According to HSE06, Ga<sub>5</sub>Zn<sub>3</sub> [R-3m, No. 166] has a calculated band gap E<sub>g</sub> of 0.00 eV.

According to MACE-MPA-0 (machine-learned potential), a (100)-oriented surface of SnPdAu<sub>2</sub> [I-4m2, No. 119] (6.1 Å film) has a γ<sub>surf</sub> of 0.76 J m-2.

According to r2SCAN+rVV10, Mo at the vanadium position (Mo<sub>V</sub>) in VCa<sub>2</sub>N<sub>3</sub> [Cmc2<sub>1</sub>, No. 36] (1 in 6) has a calculated max. energy gap near E<sub>F</sub> of 1.776 eV and a calculated gap between the highest occupied and lowest unoccupied levels of 0.364 eV.

According to optB86b-vdW, the neutral V_Ni defect in RuPtNi2Si8 [P-1, #2] (supercell of 36 atoms) has an average DOS within approximately ±0.4 eV of the Fermi level of 0.293 states/eV per atom.